NiGaCr4Se8 (100) (F-43m), terminated by a half layer of Ni over Cr2Se4, from the bulk band edges by r²SCAN => ionisation energy 5.3 eV
SrMg2Sb2 (10-11) (P-3m1), terminated by Mg over Sb, from the bulk band edges by HSE06 => ionisation energy 4.0 eV
Ba2IrO5 (101) (Pnma), terminated by 2 O over Ba, from the bulk band edges by HSE06 => ionisation energy 5.4 eV
PdSeO3 (100) (P21/m), terminated by Se over 3 O, from the bulk band edges by r2SCAN+rVV10 => ionisation energy 4.8 eV
CaGa4O7 (110) (C2/c), terminated by O over Ga and O, from the bulk band edges by HSE06 => ionisation energy 7.7 eV
KO3 (I4/mcm), (101) surface, ending in O over O and K2O2, from the bulk band edges by HSE06 => ionisation energy 6.6 eV
Ca3MnFe2O8 (100) (P21), terminated by a half layer of O over O, from the bulk band edges by r2SCAN+U => ionisation energy 6.1 eV
GaAl3P4 (100) (P-43m), terminated by Al (out of GaAl) over 2 P, from the bulk band edges by r²SCAN => ionisation energy 5.6 eV
HgZnTe2 (001) (I-42d), terminated by Hg (out of HgZn) over 2 Te, from the bulk band edges by HSE06 => ionisation energy 5.2 eV
Sr2MgGe2O7 melilite (100), terminated by O over Sr, from the bulk band edges by HSE06 => ionisation energy 8.5 eV
MgCd3S4 (210) (P-43m), terminated by Cd (out of MgCd) over a half layer of S, a half layer of Cd and 2 S, from the bulk band edges by HSE06 => ionisation energy 6.5 eV
PdS2O7 (100) (P21/c), terminated by Pd over a half layer of O and O, from the bulk band edges by HSE06 => ionisation energy 8.9 eV
DyMoB4 (010) (Pbam), terminated by B over B and Dy, from the bulk band edges by HSE06 (remark: 4f levels left out) => ionisation energy 4.6 eV
Ba3In(BO3)3 (10-11) (R-3), terminated by a half layer of InO2 over 2 O, from the bulk band edges by HSE06 => ionisation energy 7.0 eV
Eu2GeB2O8 (001) (Pbcn), terminated by B over a half layer of Ge, 2 O and O, from the bulk band edges by HSE06 => ionisation energy 8.9 eV
Cu2InAlS4 (001) (I-42m), terminated by a half layer of Cu over 2 S, from the bulk band edges by r²SCAN => ionisation energy 4.9 eV